Computed values

amorphous HfO2 bearing 6.7 OH groups per square nanometer, surface Hf atom (bonded to 6 O, and to N of the adsorbate; 3.2 Å below the adsorbate-free surface's top heavy atom) beside intact adsorbed MeNH2, coverage 0.84 × 10¹⁴ cm⁻²
functional: r²SCAN on r²SCAN+rVV10 geometries
remark: one small patch, and a learned potential made the glass
Bader charge of Hf (ground state): 2.62 e
Bader charge of Hf (with the core hole, counting its charge): 2.76 e